## gaseous CrO2(OH)(OiPr)⁺, doublet, cation of: hydroxo(isopropoxo)dioxochromium
ωB97X-D3(BJ) results
remark: the ion is at best metastable
shortest centre–ligand Cr–O bond distance: 1.528 Å
longest Cr–O distance from the central atom to a ligand: 1.877 Å
minimum O-Cr-O angle: 105 degrees
largest ∠O–Cr–O: 114 degrees

## As at the Cu(111)/TiN(111) coincidence interface with N-terminated TiN, substituting on the most open Cu site, one solute atom per 0.66 nm², matched at 4:3 surface cells, rotated by 30°, TiN strained by -2.4% and -2.4%
r2SCAN meta-GGA results
remark: not checked against measurements; an idealized interface, with no sites tried inside the TiN
segregation energy relative to a substitutional site in bulk Cu (negative = favorable segregation): 0.20 eV

## Cu-substituted ZnTe (F-43m, Zn-site dopant fraction 6.25%, dopant concentration 1.1×10²¹ cm⁻³), periodic array of neutral dopants, at the undoped r2SCAN+rVV10 lattice, no spin-orbit coupling
HSE06 on r2SCAN geometries results
remark: not checked against measurements
band velocity at the Fermi surface normalized to the undoped band's (corrected for the dopant array's band folding): 1
Bloch spectral weight of the unfolded band at the Fermi level EF: 76 %
copper admixture in the band at the Fermi energy: 11 %
projected weight of the undoped band on the atom to be replaced, at the Fermi surface: 0.9 %

## free-standing (-111) slab of monoclinic (P21/c) Hf0.5Zr0.5O2 with 6 cation layers, Hf and Zr in alternate planes, with 2 H2O taken up on each face, doped with 1 Sr for Hf and 1 O vacancy per 44 Å² cell, dopants in the second cation layer at the face with the higher vacuum level before doping
LDA on r2SCAN+rVV10 geometries results
remark: not checked against measurements
E_sol vs. SrO (rock salt, consumed) and HfO2 (monoclinic, released): 1.218 eV per Sr

## the reaction Ni(EtCp)2* → Ni(EtCp)* + (EtCp)* on Al/Ni-terminated NiAl(110) precovered with 21.9 Ni per nm², 1.64 nm² cell
rev-vdW-DF2 results
remark: this method missed its lab check on clean surfaces' barriers; the program warned about an electronic state; the path may rise further; only an estimate, as no saddle converged
activation energy from the adsorbed reactant: 1.06 eV
transition-state energy referenced to the vapour-phase reactant: -1.35 eV

## reaction TiCp2* → Ti(cyclo[CCHCHCHCH])(Cp)* + H* on Si-terminated TiSi(210) (axes b < c < a)
optB88-vdW//rev-vdW-DF2 results
remark: this method puts whole depositions too far uphill; the surface itself rearranges; an adsorbate's ring lies on the surface, and has nearly left its metal
energy change of the surface reaction, each species adsorbed on its own: -0.27 eV

## Ru substituting for Cu at the Σ5 (210)[001] symmetric tilt grain boundary in fcc Cu, one Ru atom per 0.14 nm² of boundary, pulled along its normal at 0 K with the lateral lattice held, 30-site bicrystal 3.6 Å across at its narrowest with boundaries 12 Å apart, strain counted from the clean bicrystal's length, tension positive
r2SCAN meta-GGA results
remark: not fully relaxed
axial stress at an applied strain of 30%: 14.9 GPa

## H/Si0.5Ge0.5(100)-(2×1) at a coverage of one H on each dimer atom, etch step (*Ge)(*Si)GeH2 + H(g) → (*Si)GeH3 + *Ge• (H• breaking the Ge-Ge back bond; once the site has reacted with 1 H2), at a site with one Ge that starts bonded to H at 1.53, H at 1.54, Si at 2.39 and Ge at 2.43 Å, whose 2.43 Å bond breaks, 1.22 nm² cell
r2SCAN+rVV10 results
remark: one random arrangement of the alloy
equilibrium length of the product's new Ge-H bond: 1.54 Å

## indium zinc oxide (amorphous, 5 In per 1 Zn), In atom (neighbours O at 2.18, 2.20, 2.22, 2.26 and 2.32 Å; H at 1.78 Å; nearest metal In at 3.08 Å; 1.78 Å from the defect) at interstitial H (charge -1; as H on metal; nearest metals In at 1.8 Å, In at 2.3 Å, In at 2.5 Å, In at 3.1 Å and In at 3.1 Å)
LAK on r2SCAN geometries results
remark: such values missed their lab check, which had only other elements; a learned potential made the glass; usually not the lowest form at this charge; includes a lasting rearrangement of the glass
¹¹⁵In quadrupole coupling C_Q (eQV_zz/h): -268 MHz
electric-field-gradient (EFG) asymmetry η: 0.70

## 4H-silicon carbide in P6_3mc, #186, Sc-As pair (ScSi–AsSi), 4H polytype, charge +1, spin 1/2, on the hexagonal site of Si and the quasi-cubic site of Si, about Cs symmetry, nucleus: C with 4 Si at 1.90 to 1.94 Å and 1 Sc at 2.89 Å, 3.18 Å from the atom with the most spin
HSE06 hybrid DFT results
isotropic ¹³C hyperfine coupling constant: 4.51 MHz
¹³C anisotropic hyperfine parameter b (A∥ = a + 2b): 3.18 MHz
∫(ρ↑ − ρ↓) dV over the atom's Voronoi cell: 0.027 electrons
l = 0 projected spin population in the atom's PAW sphere: 0.001 electrons
p contribution to the site's PAW-sphere spin magnetisation: 0.016 electrons

## monoclinic gallium(III) oxide, S incorporated on the O sublattice (SO), on the O site with 3 Ga neighbours at a mean 1.91 Å, net spin 0 μB at charge +4 and 1 μB at charge +3, in a metastable form at charge +4
r2SCAN meta-GGA results
remark: it has rearranged away from the named sites; the same atoms are lower as another defect; one charge is never the lowest (negative U); the carrier changes its orbital on the way; from an extrapolated curve; such barriers missed their lab check, and real ones can be far lower
ΔEb for electron capture, q = +4 (classical, from potential energy curves along the configuration coordinate): 0.01 eV
Marcus electron-capture barrier, q = +4: 0.06 eV

## hexagonal germania, Hf-Al pair (HfGe–AlGe), charge 0, spin 1/2, about C1 symmetry, nucleus: Al with 4 O at 1.71 to 1.81 Å, part of the defect, 1.81 Å from the atom with the most spin
HSE06 hybrid DFT results
remark: HSE06, which gave the structure, may spread the hole too far
quadrupole coupling constant CQ(²⁷Al): 13.8 MHz
EFG asymmetry (Vxx − Vyy)/Vzz: 0.59
∫(ρ↑ − ρ↓) dV over the atom's Voronoi cell: -0.013 electrons
l = 0 projected spin population in the atom's PAW sphere: -0.003 electrons
p contribution to the site's PAW-sphere spin magnetisation: -0.007 electrons
d-projected spin magnetization within the atom's PAW sphere: -0.003 electrons

## otherwise adsorbate-free InN(11-20) surface, reaction NH3(g) + C2H5* → NH2* + C2H6(g) (exchange with a surface group; the molecule's H atom bonds to the surface group's C atom, and the rest of the molecule stays on the surface) at a surface In atom, a neighbouring N bears H, 1.40 nm² cell
RPBE//r2SCAN+rVV10 results
remark: not checked against measurements; the barrier may be largely the molecule's release from another site
activation barrier relative to the adsorbed state: 1.72 eV
apparent activation energy (TS relative to the separated reactants): 0.74 eV
Ea,rev (from adsorbed products): 0.54 eV

## Ru(0001), with a quarter layer of O in hcp hollows (2×2), intact adsorbed CH2F2, coverage 0.99 per nm²
r2SCAN on r2SCAN+rVV10 geometries results
electron work function (EWF) with adsorbate: 5.06 eV

## gas-phase ligand exchange TaH3Cp2 + Zn(C2H5)2 → TaH2(C2H5)Cp2 + ZnH(C2H5)
ωB97M-V//ωB97X-D3(BJ) results
remark: not checked against measurements; part of the path wasn't followed, so the barrier may be higher
enthalpy of the singlet transition state relative to the separated reactants at 298 K: 86.5 kJ mol⁻¹

## 2H-WSe2 (P63/mmc) with Sb on 2.08% of the Se sites (6.7×10²⁰ cm⁻³), bulk layered crystal, periodic array of neutral dopants, at the undoped r2SCAN+rVV10 lattice, no spin-orbit coupling
r2SCAN on r2SCAN+rVV10 geometries results
remark: the same calculation in HSE06 missed its lab check
optical hole mass with EF shifted rigidly in the undoped host bands to give the same hole count: 0.858 m_e
unscreened free-carrier plasma energy from rigid emptying of the undoped host's valence bands to the same hole concentration: 1.04 eV